Compound & System & Theory & Remark & Result \\
\hline
hydroxyl-covered (1̄11) face of monoclinic-phase HfO₂ with 2.3 singly coordinated and 2.3 bridging OH species per nm² & reaction Ru(tmm)(CO)3 → RuC7H6O3* (in which the surface's O-H bond parts; Ru(tmm)(CO)3 = tricarbonyl(trimethylenemethane)ruthenium) at a full inhibitor layer of (dimethylamino)trimethylsilane (bound by SiMe3(NMe2) + H* → SiC3H9* + C2H7N; 3.1 per nm²), less one molecule per cell,, 1.31 nm² supercell, gas pressure 10 Pa & transition-state theory on r2SCAN+rVV10 & not checked against measurements; the product can fall back, so it assumes a further step that takes 1 s; the reference layer relaxed to a lower form; with estimated vibrations & lg(r_net / s⁻¹) per site, competing pathways excluded, T = 150 °C -8.5; lg(r_net / s⁻¹) per site, competing pathways excluded, T = 250 °C -9.8; lg(r_net / s⁻¹) per site, competing pathways excluded, T = 350 °C -10.6 \\
amorphous SiO₂ with 4.1 OH per 100 Å² of surface & reaction [C6H5O3P]H* + MoO2Cl2 → [C6H5O3P]MoO2Cl* + HCl at a full inhibitor layer of phenylphosphonic acid (bound by PhPO3H2 + OH* → PC6H6O3* + H2O; 3.4 per nm²), 1.45 nm² supercell, gas pressure 10 Pa & transition-state theory on optB88-vdW//r2SCAN+rVV10 & not checked against measurements; one patch of a glass that a learned potential made; the slab has a lower form; with estimated vibrations & lg(r_net / s⁻¹) per site, competing pathways excluded, T = 250 °C -1.3; lg(r_net / s⁻¹) per site, competing pathways excluded, T = 400 °C -1.2; lg(r_net / s⁻¹) per site, competing pathways excluded, T = 550 °C -1.1 \\
clean tungsten (110) surface & reaction C7H18NSi* + H2O → SiMe3(NEt2) + OH* at a full inhibitor layer of (diethylamino)trimethylsilane (bound by SiMe3(NEt2) → SiC7H18N* + ½ H2; 2.0 per nm²), 1.48 nm² supercell, gas pressure 10 Pa & transition-state theory on rev-vdW-DF2//r2SCAN+rVV10 & r2SCAN+rVV10 missed its lab check on layers' densities and losses; the loss may only thin the layer & lg(r_net / s⁻¹) per site, competing pathways excluded, T = 150 °C -7.7; lg(r_net / s⁻¹) per site, competing pathways excluded, T = 250 °C -5.9; lg(r_net / s⁻¹) per site, competing pathways excluded, T = 350 °C -4.6; lg(r_net / s⁻¹) per site, competing pathways excluded, T = 450 °C -3.7 \\
bare Cu(111) & reaction Ru(EtCp)2 → C14H17Ru* + H* (by C-H scission; Ru(EtCp)2 = bis(ethylcyclopentadienyl)ruthenium) at a full inhibitor layer of isopropanol (bound by iPrOH → C3H7O* + ½ H2; 3.4 per nm²), 1.48 nm² cell, gas at 10 Pa & transition-state theory on optB88-vdW//r2SCAN+rVV10 & not checked against measurements; assumes that the H is carried off; the inhibitors move aside, over an unknown barrier; with estimated vibrations & lg(r_net / s⁻¹) per site, competing pathways excluded, T = 150 °C -15.0; lg(r_net / s⁻¹) per site, competing pathways excluded, T = 250 °C -12.3; lg(r_net / s⁻¹) per site, competing pathways excluded, T = 350 °C -10.3 \\